DFT results

Zr4W (I4/m), on the lattice of Ta4W by WC -> electronic density of states near the Fermi level (within about 0.2 eV) 1.119 states/eV per atom
Pt7Pb (Fm-3m) by PET-OMAD-S (machine-learned potential) -> lowest Γ-point phonon frequency excluding acoustic modes (imaginary reported as negative) 69.55 1/cm